crystal  functional  remark  result
amorphous Zn67W20Ge13 oxide  r2SCAN+rVV10  a learned potential made the glass  gravimetric density 5.782 g/cc; elastic modulus (E) 69.3 GPa; average coordination number of the cations 4.47; mean bond distance 1.928 Å; formation energy per atom -1.82 eV atom⁻¹
a-B35C65 (mass density 2.121 g cm⁻³)  r2SCAN+rVV10  a learned potential made the glass  elastic modulus (E) 239 GPa; CN_avg 3.44; mean bond distance 1.551 Å; formation energy per atom 0.448 eV atom⁻¹; hydrostatic pressure P -2.0 GPa
amorphous Ge5Te69Se26  r2SCAN+rVV10  a learned potential made the glass  gravimetric density 5.395 g/cc; elastic modulus (E) 19.5 GPa; CN_avg 2.27; mean bond distance 2.695 Å; formation energy per atom 0.0706 eV atom⁻¹
a-Ge20Sb14Se66  r2SCAN+rVV10  a learned potential made the glass  gravimetric density 4.490 g/cc; elastic modulus (E) 15.6 GPa; CN_avg 2.56; mean bond distance 2.461 Å; formation energy per atom -0.194 eV atom⁻¹
amorphous 55ZnO·28SiO2·17WO3  r2SCAN+rVV10  a learned potential made the glass  gravimetric density 4.973 g/cc; elastic modulus (E) 71.1 GPa; average coordination number of the cations 4.34; mean bond distance 1.864 Å; formation energy per atom -2.20 eV atom⁻¹
amorphous 65.9SiO2·15.6Al2O3·18.5ZnO  DFT-r2SCAN  a learned potential made the glass  static dielectric constant 6.28
a-B0.43Al0.29Si0.28O0.82N0.547  DFT-r2SCAN  a learned potential made the glass  static dielectric constant 5.82
a-Si20Sb28Te5Se47  DFT-r2SCAN  a learned potential made the glass  static dielectric constant 14.4
a-Si0.69Al0.31O1.365N0.32  DFT-r2SCAN  a learned potential made the glass  static dielectric constant 5.60
a-Si0.79B0.21O0.851N0.696  r2SCAN with HSE06's shift  a learned potential made the glass  calculated Tauc optical gap 5.35 eV; refractive index (633 nm) 1.717
amorphous 33.3La2O3·56HfO2·10.7PbO  r2SCAN+rVV10  a learned potential made the glass  gravimetric density 7.663 g/cc; elastic modulus (E) 90.3 GPa; average coordination number of the cations 6.26; mean bond distance 2.324 Å; formation energy per atom -3.59 eV atom⁻¹
amorphous 81SiO2·10.1B2O3·8.9La2O3  r2SCAN with HSE06's shift  a learned potential made the glass  refractive index (633 nm) 1.557